According to PET-OMat-S (machine-learned potential), the (11-20) surface of HgZnBiBr (P3m1) (4.7 Å film) has a surface formation energy of 0.05 J m⁻².

At the r2SCAN+D3(BJ) level, B4 MgSe (11-20) (film 6.3 angstroms in thickness) (remark: doubtful: it includes the strain energy of another functional's geometry) shows a surface formation energy of 0.64 J m⁻².

At the DFT (PBE) level, Al substituting for Si (next to 1 Co, 6 Ni and 6 Si) in CoNi3Si4 (R3) (6.25% Al) (remark: doubtful: the average over energy may be far from the value at the Fermi level itself, and can even change the other way) shows a mean density of states in a window of roughly ±0.4 eV centred on E$_{F}$ of 0.336 states/eV per atom.

At the PET-MAD-S 1.6+D3(BJ) (machine-learned potential) level, TiSiC$_{2}$ (11-20) (No. 160) (film 6.3 angstroms in thickness) shows a surface formation energy of 2.37 J m⁻².

According to PBE+D4, Ca$_{4}$P$_{2}$O (100) (No. 139) (film 4.5 angstroms in thickness) has an E$_{vac}$ − E$_{CBM}$ of 1.80 eV.

At the LAK level, Li4PbSe2I2 (P4/mmm) shows an E$_{form}$ of -1.17 eV atom⁻¹.

According to DFT (PBEsol), Hg4ZnTe5 (R3m) has an E$_{form}$ of -0.18 eV atom⁻¹.

At the r2SCAN+rVV10 level, a neutral vacant Sc site (VSc) in thortveitite (Sc$_{2}$Si$_{2}$O$_{7}$) (No. 12) (33 atoms per supercell) shows a net spin magnetic moment per cell of 3 μ_B and a largest atomic spin magnetic moment of 0.463 μ_B.